At the ωB97M-V/SMD//B3LYP-D4 level, the second transition state in the aqueous cleavage of the Si-Ge bond of SiF3-Ge(SiH3)3 (a cluster model of SiGe) by OH⁻ (3 further explicit waters, etchant at 1 mol/L, associative path; at this point: Si-Ge breaks) shows a Wiberg bond index of the Si–Ge bond to the leaving group of 0.18, a charge of the central Si in Knizia's intrinsic atomic orbital scheme of 2.04 e and a net atomic charge of the leaving Ge from IAO population analysis of -0.56 e. According to ωB97M-V/SMD//B3LYP-D4, the TS2 structure for aqueous-phase Si–Ge scission of SiH₂(GeH₃)-GeH₃ (a molecular model of SiGe) by the OH⁻ anion (1 further explicit water, etchant at 1 mol/L, associative path; at this point: Si-Ge breaks) has a Wiberg bond index of the Si–Ge bond to the leaving group of 0.42, a charge of the central Si in Knizia's intrinsic atomic orbital scheme of 0.76 e and a net atomic charge of the leaving Ge from IAO population analysis of -0.19 e. According to ωB97M-V/SMD//B3LYP-D4, the first intermediate in the aqueous oxidation of the Si-Ge bond of SiF3-Ge(SiH3)3 (a cluster model of SiGe) by peracetic acid (3 further explicit waters, etchant at 1 mol/L, multistep oxidation; at this point: adduct) has a Wiberg bond index of the Si–Ge bond to the leaving group of 0.81, a charge of the central Si in Knizia's intrinsic atomic orbital scheme of 1.70 e, a net atomic charge of the leaving Ge from IAO population analysis of -0.37 e and a WBI(Si–O, new bond) of 0.55. At the ωB97M-V/SMD//B3LYP-D4 level, intermediate 2 of the SiF₃-Ge(SiH₃)₃ + HF₂⁻ reaction in water (Si–Ge scission, cluster model of SiGe) (3 further explicit waters, etchant at 1 mol/L, associative path; at this point: adduct) shows a Wiberg bond index of the Si–Ge bond to the leaving group of 0.69, a charge of the central Si in Knizia's intrinsic atomic orbital scheme of 1.79 e and a net atomic charge of the leaving Ge from IAO population analysis of -0.39 e. According to ωB97M-V/SMD//B3LYP-D4, the first TS of HF₂⁻ cleaving the Si–Ge bond of SiH(OH)₂–GeH₃, a SiGe cluster, with NH₄⁺ present, in aqueous solution (3 further explicit waters, etchant at 1 mol/L, its parts already together, associative path; at this point: Si-F forms) has a Wiberg bond index of the Si–Ge bond to the leaving group of 0.91, a charge of the central Si in Knizia's intrinsic atomic orbital scheme of 1.28 e, a net atomic charge of the leaving Ge from IAO population analysis of 0.15 e and a WBI of the forming Si–F bond of 0.21. According to ωB97M-V/SMD//B3LYP-D4, the first TS in the Si-Ge bond-breaking reaction of HF₂⁻(aq) with the SiGe model cluster Si(GeH₃)(OH)₂-GeH₃ (2 further explicit waters, etchant at 1 mol/L, associative path; at this point: Si-F forms) has a Wiberg bond index of the Si–Ge bond to the leaving group of 0.91, a charge of the central Si in Knizia's intrinsic atomic orbital scheme of 1.17 e, a net atomic charge of the leaving Ge from IAO population analysis of 0.16 e and a WBI of the forming Si–F bond of 0.17. At the ωB97M-V/SMD//B3LYP-D4 level, the first intermediate species in the mechanism by which HF₂⁻ splits the Si–Ge linkage of Si(OH)₃–Ge(SiH₃)₃ (a molecular cluster model of SiGe) in water (3 further explicit waters, etchant at 1 mol/L, associative path; at this point: adduct) shows a Wiberg bond index of the Si–Ge bond to the leaving group of 0.81, a charge of the central Si in Knizia's intrinsic atomic orbital scheme of 1.63 e, a net atomic charge of the leaving Ge from IAO population analysis of -0.39 e and a WBI(Si–F, new bond) of 0.46. According to ωB97M-V/SMD//B3LYP-D4, the transition state in the aqueous oxidation of the Si-Ge bond of SiH2(GeH3)-GeH3 (a cluster model of SiGe) by H2O2 (no further explicit waters, etchant at 1 mol/L, one-step oxidation; at this point: Si-O forms, Ge-O forms, Si-Ge breaks and O-O breaks) has a Wiberg bond index of the Si–Ge bond to the leaving group of 0.93, a charge of the central Si in Knizia's intrinsic atomic orbital scheme of 0.41 e, a net atomic charge of the leaving Ge from IAO population analysis of 0.21 e and a WBI of the forming Si–O bond of 0.23.